Calculated properties

Within HSE06 on r²SCAN geometries, an O atom (bonded to 3 Ga; 3.07 Å from the defect) at an O vacancy (charge +2; the missing O was bonded to 3 Ga; nearest metals Ga at 1.9 Å, Ga at 1.9 Å, Ga at 2.0 Å, Ga at 3.5 Å and Ga at 3.6 Å) in indium gallium oxide (amorphous, 1 In per 5 Ga) (remark: such values missed their lab check; a learned potential made the glass) is found to have a quadrupole coupling C_Q of ¹⁷O of 6.31 MHz.